Computed values

* the reaction Al(CH3)2Cl* → Al(CH3)2* + Cl* on Al-terminated θ-CuAl2(001) precovered with 2.2 acac per nm², 1.83 nm² cell, acac: acetylacetonate: RPBE//rev-vdW-DF2 (remark: the surface itself rearranges; the layer has a lower arrangement that the search missed; the saddle has no imaginary mode on a rigid slab; the reactant is unbound in this method, so this means little) activation energy (Ea) relative to the adsorbed reactant state 0.98 eV
* the reaction Al(C2H5)* → Al* + C2H5* on Al/Ir-terminated IrAl(110): r2SCAN+rVV10//rev-vdW-DF2 (remark: the same calculation in rev-vdW-DF2 missed its lab check; a much lower path may exist) activation energy (Ea) relative to the adsorbed reactant state 1.75 eV